DFT results

## LaZnSb$_2$ in P4/nmm
r2SCAN+rVV10 results
total magnetic moment per atom: 0.0 μB per atom

## LuAuO in P4/nmm
optB86b-vdW results
calculated density: 12.85 g cm⁻³
formation energy ΔE$_{cp}$ relative to the most competing phases: 81 meV per atom
electronic density of states at the Fermi level N(E$_F$): 0.08 per eV per atom